According to BEEF-vdW, YbRu₂Si₂(100) surface [#139] (8.3 Å thick film) has a density of states within about 0.2 eV of the Fermi energy of 0.514 states/eV per atom. At the rMS-RPBEl level, a (110) film of PdAl (~10 Å thick, outermost Al replaced by In) (remark: doubtful) shows a density of states within about 0.2 eV of the Fermi energy of 0.426 states/eV per atom. According to HISS, Y₆MnSn₂(101̄0) surface [#189] (14.0 Å thick film) has a density of states within about 0.2 eV of the Fermi energy of 0.465 states/eV per atom, a spin polarisation in the vicinity of the Fermi level of -77.27 % and a largest local spin magnetic moment μ_spin of 4.531 μB. According to hybrid DFT (HSE06), HfZrAsP(112̄0) surface [#164] (3.7 Å thick film) has a density of states within about 0.2 eV of the Fermi energy of 0.341 states/eV per atom. At the SOGGA level, Au₃Ag₂In₂(001) surface [#12] (13.2 Å thick film) shows a density of states within about 0.2 eV of the Fermi energy of 0.307 states/eV per atom. At the DFT (PBEsol) level, the (100) surface of W5Mo4 [C2/m] (18.9 Å film) shows a density of states within about 0.2 eV of the Fermi energy of 0.812 states/eV per atom. At the SG4 level, a sheet of ZrSeTe [#8] (2L) shows a density of states within about 0.2 eV of the Fermi energy of 0.207 states/eV per atom. According to mBEEF, CrRh8 [I4/mmm] has a density of states within about 0.2 eV of the Fermi energy of 0.948 states/eV per atom. At the DFT (r2SCAN) level, PdCuAl₂(110) surface [#225] (6.4 Å thick film) (remark: doubtful) shows a density of states within about 0.2 eV of the Fermi energy of 0.354 states/eV per atom. According to DFT (LDA), the (11-20) surface of BaSbAs [P3m1] (14.4 Å film) has a density of states within about 0.2 eV of the Fermi energy of 0.445 states/eV per atom. According to HISS, Co₄Zn(110) surface [#87] (11.8 Å thick film) (remark: doubtful: the cells may be in different spin or electronic states, so their differences needn't come from the stated change) has a density of states within about 0.2 eV of the Fermi energy of 0.136 states/eV per atom, a spin polarisation in the vicinity of the Fermi level of 67.29 % and a largest local spin magnetic moment μ_spin of 2.177 μB. According to SCAN+rVV10, MnFe₆Al₅(010) surface [#65] (12.0 Å thick film) (remark: doubtful) has a density of states within about 0.2 eV of the Fermi energy of 0.691 states/eV per atom, a spin polarisation in the vicinity of the Fermi level of -16.08 % and a largest local spin magnetic moment μ_spin of 2.363 μB. At the GAM level, a (100) film of SrAu₄ZnIn (≈7-Å-thick layer) shows a density of states within about 0.2 eV of the Fermi energy of 0.354 states/eV per atom. At the DFT (PBEsol) level, LaTiPt₂Zn(100) surface [#119] (4.0 Å thick film) shows a density of states within about 0.2 eV of the Fermi energy of 1.138 states/eV per atom. At the DFT (PBEsol) level, a (10-11) film of Cr₂Rh₂C (ca. 9 Å thick, in the ordered crystal's own setting, outermost Cr sites occupied by Fe) shows a density of states within about 0.2 eV of the Fermi energy of 0.956 states/eV per atom, a spin polarisation in the vicinity of the Fermi level of -7.88 % and a largest local spin magnetic moment μ_spin of 1.974 μB. At the rVV10 level, LaRuSi₂(010) surface [#11] (10.2 Å thick film) shows a density of states within about 0.2 eV of the Fermi energy of 0.529 states/eV per atom. According to hybrid DFT (HSE06), the (001) surface of AuSnSb [P213] (13.3 Å film) (remark: doubtful) has a density of states within about 0.2 eV of the Fermi energy of 0.257 states/eV per atom. At the hybrid DFT (HSE06) level, MnRu₂As [#225] shows a density of states within about 0.2 eV of the Fermi energy of 0.397 states/eV per atom, a spin polarisation in the vicinity of the Fermi level of 85.61 % and a largest local spin magnetic moment μ_spin of 3.963 μB. According to DFT (PBEsol), CaAs(101̄0) surface [#189] (18.0 Å thick film) has a density of states within about 0.2 eV of the Fermi energy of 0.184 states/eV per atom. At the PBEsol+SOC level, Np₂Pd₂In(100) surface [#127] (7.5 Å thick film) (remark: not the ground state; doubtful) shows a density of states within about 0.2 eV of the Fermi energy of 2.599 states/eV per atom. According to r2SCAN+SOC, Rh₅Pt₂ [#139] has a density of states within about 0.2 eV of the Fermi energy of 1.387 states/eV per atom. At the DFT (r2SCAN) level, La₂Ni₂In [#127] shows a density of states within about 0.2 eV of the Fermi energy of 0.662 states/eV per atom. At the DFT (r2SCAN) level, ScPt₂Zn(101̄0) surface [#194] (11.1 Å thick film) shows a density of states within about 0.2 eV of the Fermi energy of 0.453 states/eV per atom. According to optB88-vdW, the (001) surface of B19 MoRh [Pmma] (19.1 Å film) has a density of states within about 0.2 eV of the Fermi energy of 0.860 states/eV per atom. According to DFT (r2SCAN), the (100) surface of LaAu2ZnAl [I-4m2] (8.4 Å film) has a density of states within about 0.2 eV of the Fermi energy of 0.668 states/eV per atom. According to DFT (r2SCAN), Mn₂ZnO₆(101̄0) surface [#162] (12.4 Å thick film) has a density of states within about 0.2 eV of the Fermi energy of 0.250 states/eV per atom, a spin polarisation in the vicinity of the Fermi level of 100 % and a largest local spin magnetic moment μ_spin of 2.434 μB. At the hybrid DFT (HSE06) level, YPt₂Cu(100) surface [#139] (4.1 Å thick film) shows a density of states within about 0.2 eV of the Fermi energy of 0.323 states/eV per atom. At the rVV10 level, a (010) film of Sc3Sb2Te (about 12 Å thick ({110} on the underlying cubic axes), with Nb for the outermost Sb) shows a density of states within about 0.2 eV of the Fermi energy of 1.491 states/eV per atom. At the vdW-DF-C09 level, CoSn₂ [#140] shows a density of states within about 0.2 eV of the Fermi energy of 0.500 states/eV per atom. According to HISS, YSc₄Pd₅(110) surface [#123] (4.7 Å thick film) has a density of states within about 0.2 eV of the Fermi energy of 0.582 states/eV per atom. At the DFT (r2SCAN) level, Ag₃Br₂Cl₂ [#2] shows a density of states within about 0.2 eV of the Fermi energy of 0.297 states/eV per atom. At the rev-vdW-DF2 level, LaNbMnGe₂(100) surface [#119] (4.0 Å thick film) shows a density of states within about 0.2 eV of the Fermi energy of 0.939 states/eV per atom, a spin polarisation in the vicinity of the Fermi level of -7.67 % and a largest local spin magnetic moment μ_spin of 2.022 μB.